ωB97M-V/SMD//B3LYP-D4 with 12 explicit outer waters plus a DLPNO-CCSD(T) correction found without them gives the reaction [VO₂(H₂O)₄]⁺ ⇌ [VO(OH)₃] + 2 H₂O + H⁺ in aqueous solution (remark: the same calculation in ωB97M-V/SMD missed its lab check; the method's mean absolute error on like measurements is 1.9 log units; a large T1 diagnostic) a negative base-10 logarithm of the acid dissociation constant at 25 °C of 9.9.

LDA on r²SCAN+rVV10 geometries gives the short-circuited Ru(0001)/Pca2_1-HfO₂(111)/Ru(0001) heterostructure (6 cation planes thick, hcp Ru strained to fit the film, abrupt single-domain model, polarization counted from cubic fluorite, polarized from bottom to top, with one O vacancy in the outermost layer at the bottom interface, one per 45 Å², neutral cell) (remark: not checked against measurements) a formation energy of a vacancy with respect to O₂ at 0 K, without correction of 3.93 eV.

LDA predicts that wurtzite-structure AlN containing 25 at.% zinc and 25 at.% titanium relative to total cations (stress-free, one quasi-random Al24Zn12Ti12N48 cell) (remark: the same calculation in r2SCAN+rVV10 missed its lab check) has an ε∞,⊥ of 6.38 and an electronic dielectric constant along [0001] of 6.76.

RPBE ΔSCF on r²SCAN+rVV10 geometries predicts that a C atom (bonded to 3 H and C; one of 4 alike) of gaseous bis(acetylacetonato)nickel (Ni(acac)2) (isolated molecule) (remark: its lab check passed, but lacked some of these elements) has a C 1s BE (vs. E_vac, one-point calibration to experiment) of 290.44 eV and a XPS chemical shift of C 1s vs. C bonded to 4 H in CH₄(g) of -0.40 eV.

HSE06 ΔSCF gives a Hf atom (bonded to 5 O at 1.99 to 2.22 Å; 2.0 Å from the defect's centre; 2.6 Å into the amorphous HfO2 from the interface) at an O vacancy (charge +1; spin moment 1 μB; 0.9 Å into the amorphous HfO2 from the interface) in a stack of HfO₂ on (001)-oriented Si (remark: atoms' shifts narrowly missed their lab check; one small model of the interface; the mean of any spin-split line; includes a move of the unpaired electrons, which photoemission may not show; the frozen core made Hf's shifts 21% too large in test molecules) an EB(Hf 4f, with defect) − EB(Hf 4f, same atom without defect) of 0.07 eV.

PBEsol gives an isolated Ag adatom on clean Ta-terminated θ-TaN(0001) (unreacted with the surface) (remark: the same calculation in r2SCAN+rVV10 missed its lab check) an energy required to remove the adatom from the surface to vacuum as a free atom of 3.40 eV.

HSE06 predicts that Mg on Al's site next to interstitial H in α-Al2O3 (R-3c) (charge -1, spin 1/2, about C3 symmetry, nucleus: Al with 6 O at 1.86 to 1.98 Å, 2.77 Å from the atom with the most spin, mean of 3 alike) (remark: this charge is never the stable one; the isotropic part lacks core polarization) has a smallest-magnitude principal value of the ²⁷Al hyperfine tensor of -1.26 MHz, a principal ²⁷Al hyperfine coupling of second-largest magnitude of -3.28 MHz and a ²⁷Al principal hyperfine constant Aii (largest in magnitude) of -3.49 MHz.

RPBE//rev-vdW-DF2 gives the reaction SiFCH3* → SiCH3* + F* on Si-terminated PtSi(011) (axes b < a < c) (remark: not checked against measurements) a reaction energy with each species adsorbed separately of -0.28 eV.

r2SCAN gives an O atom (bonded to 3 In and 1 Ga; 2.90 Å from the defect) at an O vacancy holding one H (charge +1; as H on metal; the missing O was bonded to 4 In; nearest metals In at 2.0 Å, In at 2.3 Å, In at 2.5 Å, In at 2.7 Å and In at 3.6 Å) in amorphous In-Ga-Zn-O (In:Ga:Zn = 2:1:1) (remark: not checked against measurements; a learned potential made the glass; without the cell's charged background, about 0.2 eV higher per unit of positive charge; with the core hole its sign may differ) a ΔEB(O 1s, initial state) with respect to the pristine-film O average of 0.34 eV and a defect-induced initial-state shift in the O 1s binding energy of the same atom of 0.11 eV.

r²SCAN on HSE06 geometries gives Mg on Si's site in 4H-SiC (P63mc) (4H polytype, charge -1, spin 1/2, on the quasi-cubic site of Si, about Cs symmetry, nucleus: C with 4 Si at 1.87 to 1.90 Å, 5.92 Å from the atom with the most spin, mean of 2 alike) a local spin population from Voronoi analysis of 0.025 electrons.

transition-state theory on HSE06-D3(BJ)//r²SCAN+rVV10 with a ωB97M-V cluster correction predicts that the reaction O-H* + AlMe3 → O-AlMe2* + CH4 (first ligand exchange) on OH/H-terminated Si(100)-(2×1) (one of each per dimer, all OH on the same side of the dimer row) (1.18 nm² cell) (remark: r2SCAN+rVV10 missed its lab check on barriers) has a log10(r/s⁻¹) per free site from the gas at 1 Torr and 400 °C of 4.5, a common logarithm of the rate coefficient in s⁻¹ for reaction from the adsorbed state at T = 100 °C of 4.5, a common logarithm of the rate coefficient in s⁻¹ for reaction from the adsorbed state at T = 200 °C of 6.6, a common logarithm of the rate coefficient in s⁻¹ for reaction from the adsorbed state at T = 300 °C of 7.9 and a common logarithm of the rate coefficient in s⁻¹ for reaction from the adsorbed state at T = 400 °C of 8.9.

r²SCAN+rVV10 predicts that a surface O atom (bonded to 3 Ru, and to B of the adsorbate; 0.1 Å above the adsorbate-free surface's top heavy atom) beside intact adsorbed BF3 on Ru(0001)-(2×2) with 0.25 ML of O in hcp sites (coverage 0.99 per nm²) has a distance from O to its nearest bonded Ru neighbour of 2.06 Å, a longest O–Ru bond length of 2.18 Å and a surface–adsorbate O–B bond length of 1.54 Å.